Simulation summary

Q: What does r2SCAN+rVV10 give for the band of the symmetric Ru-N stretch of NH bonded to three Ru (one mode per cell) at the reacting site after the step NH2* → NH* + H* (earlier: NH2 is adsorbed alone) on clean Ru(0001) surface (1.0 nm² supercell) (remark: not checked against measurements; the product may have lower forms)?
A: The I_IR per cell (E ⊥ surface) is 0.4 km/mol.

Task: estimate the rev-vdW-DF2 result for the band of the symmetric Mo-N stretch of NH2 bonded to two Mo (one mode per cell) at the reacting site after the step NH3 → NH2* + H* (NH3 dissociates at a bond to H) on Mo(110), with half a layer of O in threefold hollows (2×1) (1.1 nm² cell) (remark: not checked against measurements; the product may have lower forms).
Answer: I_IR per cell (E ⊥ surface) 0.7 km/mol

Task: estimate the DFT-PBEsol result for the band of the symmetric C-H stretch of CH2 bonded to C and N (the higher in wavenumber of 2 such; 2 modes per cell) at the reacting site after the step Hf(NEtMe)4 → Hf(NEtMe)3* + NEtMe* on bare Ge(100), with buckled dimers (p(2×2)) (1.3 nm² cell) (remark: not checked against measurements; another conformer than in r2SCAN+rVV10; the product may have lower forms; rough, from few k-points).
Answer: IR intensity per cell summed over both in-plane directions 27 km/mol

Task: estimate the DFT-PBEsol result for the band of the symmetric Si-C stretch of CH3 bonded to Si (one mode per cell) at the reacting site after the step O-H* + SiMe3(NMe2) → O-SiMe3* + HNMe2 on low-cristobalite SiO2(101) (single-silanol coverage: 4.9 nm⁻²) (1.6 nm² supercell) (remark: not checked against measurements; the product may have lower forms; less sure, as it couples to atoms that were held).
Answer: I_IR per cell (E ⊥ surface) 4.5 km/mol